Computed values

According to r2SCAN+rVV10, Fr2NbNiS4 (space group No. 70) has a mean Bader effective charge QB of Fr of 0.83 e, a mean Bader effective charge QB of Ni of 0.52 e, a mean Bader effective charge QB of Nb of 1.80 e and a mean Bader effective charge QB of S of -1.00 e. At the r2SCAN+rVV10 level, Cs5Rb2OCl (space group Cmc21) shows a mean Bader effective charge QB of Cs of 0.61 e, a mean Bader effective charge QB of Rb of -0.34 e, a mean Bader effective charge QB of O of -1.47 e and a mean Bader effective charge QB of Cl of -0.89 e. According to DFT (r2SCAN), Pd2RhSn (space group No. 119) has a mean Bader effective charge QB of Pd of -0.24 e, a mean Bader effective charge QB of Rh of -0.34 e and a mean Bader effective charge QB of Sn of 0.82 e. At the DFT (r2SCAN) level, Sr2CaPd4Zn3 (space group No. 115) shows a mean Bader effective charge QB of Sr of 1.39 e, a mean Bader effective charge QB of Ca of 1.28 e, a mean Bader effective charge QB of Pd of -0.98 e and a mean Bader effective charge QB of Zn of -0.04 e. According to DFT (r2SCAN), Sr3Rh4Al12 (space group No. 194) has a mean Bader effective charge QB of Sr of 1.22 e, a mean Bader effective charge QB of Rh of -3.76 e and a mean Bader effective charge QB of Al of 0.95 e. At the DFT (r2SCAN) level, Sr4Ag3Zn (space group Pmm2) shows a mean Bader effective charge QB of Sr of 1.27 e, a mean Bader effective charge QB of Ag of -1.32 e and a mean Bader effective charge QB of Zn of -1.09 e. At the DFT (r2SCAN) level, CaHfAu4 (space group P4/mmm) shows a mean Bader effective charge QB of Ca of 1.38 e, a mean Bader effective charge QB of Hf of 1.91 e and a mean Bader effective charge QB of Au of -0.82 e. According to r2SCAN+rVV10, Y5Sb4Te (space group No. 87) has a mean Bader effective charge QB of Y of 1.73 e, a mean Bader effective charge QB of Sb of -1.80 e and a mean Bader effective charge QB of Te of -1.45 e. According to DFT (r2SCAN), SrCu(SeO3)2 (space group C2/c) has a mean Bader effective charge QB of Sr of 1.71 e, a mean Bader effective charge QB of Cu of 1.17 e, a mean Bader effective charge QB of Se of 2.03 e and a mean Bader effective charge QB of O of -1.16 e. According to DFT (r2SCAN), CoAl3 (space group No. 136) has a mean Bader effective charge QB of Co of -4.59 e and a mean Bader effective charge QB of Al of 1.53 e. According to r2SCAN+rVV10, C15H10N2O2S (space group Cc) has a mean Bader effective charge QB of C of 0.23 e, a mean Bader effective charge QB of H of 0.12 e, a mean Bader effective charge QB of O of -1.17 e, a mean Bader effective charge QB of N of -1.29 e and a mean Bader effective charge QB of S of 0.25 e. At the DFT (r2SCAN) level, La2MgPd3Ge4 (space group No. 115) shows a mean Bader effective charge QB of La of 1.58 e, a mean Bader effective charge QB of Mg of 1.55 e, a mean Bader effective charge QB of Pd of -0.87 e and a mean Bader effective charge QB of Ge of -0.52 e. At the DFT (r2SCAN) level, Y3RhAu (space group No. 14) shows a mean Bader effective charge QB of Y of 1.51 e, a mean Bader effective charge QB of Rh of -2.30 e and a mean Bader effective charge QB of Au of -2.22 e. At the r2SCAN+rVV10 level, C7H9ClN4O (space group P-1) shows a mean Bader effective charge QB of C of 0.74 e, a mean Bader effective charge QB of H of 0.24 e, a mean Bader effective charge QB of O of -1.26 e, a mean Bader effective charge QB of N of -1.33 e and a mean Bader effective charge QB of Cl of -0.77 e. At the DFT (r2SCAN) level, Nb2MnRh3 (space group Cmmm) shows a mean Bader effective charge QB of Nb of 1.19 e, a mean Bader effective charge QB of Mn of 0.54 e and a mean Bader effective charge QB of Rh of -0.98 e. At the r2SCAN+rVV10 level, Re2O7 (space group P212121) shows a mean Bader effective charge QB of Re of 3.03 e and a mean Bader effective charge QB of O of -0.86 e. According to DFT (r2SCAN), Mg5Au2Ga5 (space group No. 12) has a mean Bader effective charge QB of Mg of 1.56 e, a mean Bader effective charge QB of Au of -1.82 e and a mean Bader effective charge QB of Ga of -0.83 e. At the r2SCAN+U+rVV10 level, Co5(TeO3)4Br2 (space group No. 15) shows a mean Bader effective charge QB of Co of 1.42 e, a mean Bader effective charge QB of Te of 2.32 e, a mean Bader effective charge QB of Br of -0.66 e and a mean Bader effective charge QB of O of -1.25 e. At the DFT (r2SCAN) level, KSr(BH4)3 (space group No. 33) shows a mean Bader effective charge QB of K of 0.89 e, a mean Bader effective charge QB of Sr of 1.63 e, a mean Bader effective charge QB of B of 1.79 e and a mean Bader effective charge QB of H of -0.66 e. According to DFT (r2SCAN), YAu4Ga2Al (space group No. 166) has a mean Bader effective charge QB of Y of 1.79 e, a mean Bader effective charge QB of Au of -1.13 e, a mean Bader effective charge QB of Ga of 0.39 e and a mean Bader effective charge QB of Al of 1.95 e. According to r2SCAN+U, Zn2Fe3VO8 (space group No. 12) has a mean Bader effective charge QB of Zn of 1.35 e, a mean Bader effective charge QB of Fe of 1.91 e, a mean Bader effective charge QB of V of 1.97 e and a mean Bader effective charge QB of O of -1.30 e. According to DFT (r2SCAN), HfRhAuZn (space group No. 119) has a mean Bader effective charge QB of Hf of 1.75 e, a mean Bader effective charge QB of Rh of -0.83 e, a mean Bader effective charge QB of Au of -1.07 e and a mean Bader effective charge QB of Zn of 0.15 e. At the r2SCAN+rVV10 level, C16H15N3O2S (space group P-1) shows a mean Bader effective charge QB of C of 0.03 e, a mean Bader effective charge QB of H of 0.07 e, a mean Bader effective charge QB of O of -1.38 e, a mean Bader effective charge QB of N of -0.52 e and a mean Bader effective charge QB of S of 2.71 e. At the r2SCAN+U level, Na6Fe2(CO3)4(SO4) (space group No. 70) shows a mean Bader effective charge QB of Na of 0.90 e, a mean Bader effective charge QB of Fe of 1.54 e, a mean Bader effective charge QB of C of 2.36 e, a mean Bader effective charge QB of S of 4.03 e and a mean Bader effective charge QB of O of -1.37 e.